DFT results

Cu2ZnIn2Se4S (Cm) by r²SCAN -> average nearest-neighbor distance around S (CN = 4) 2.349 Å, average nearest-neighbor distance around Se (CN = 4) 2.522 Å
monoclinic ordered La<sub>2</sub>Se<sub>0.5</sub>S<sub>1.5</sub>Po (Cm, #8) by PBEsol -> average nearest-neighbor distance around S (CN = 4) 2.836 Å, average nearest-neighbor distance around Se (CN = 4) 2.890 Å
MgCdZn2Te2S2 (P2) by r²SCAN -> average nearest-neighbor distance around S (CN = 4) 2.471 Å, average nearest-neighbor distance around Te (CN = 4) 2.691 Å
Zn4S3Te (Cm) by r²SCAN -> average nearest-neighbor distance around S (CN = 4) 2.372 Å
triclinic AgCuIn<sub>2</sub>SeS<sub>3</sub> (P1, #1) by r²SCAN -> average nearest-neighbor distance around S (CN = 4) 2.460 Å
monoclinic CaCu<sub>2</sub>SeS (C2/m, #12) by HSE06 -> average nearest-neighbor distance around S (CN = 4) 2.401 Å, average nearest-neighbor distance around Se (CN = 4) 2.517 Å
Pd2SO (Fmmm) by r²SCAN -> average nearest-neighbor distance around S (CN = 4) 2.235 Å
AgCuIn2Se2S2 (P1) by r²SCAN -> average nearest-neighbor distance around S (CN = 4) 2.456 Å